According to GLLB-SC, Ge3Si3N8 (space group C2) has a calculated Eg^dir of 5.061 eV.

According to DFT (PBEsol), HfZr2O6 (space group P-3m1) (under an applied pressure of 8 GPa) has a calculated Eg^dir of 3.737 eV.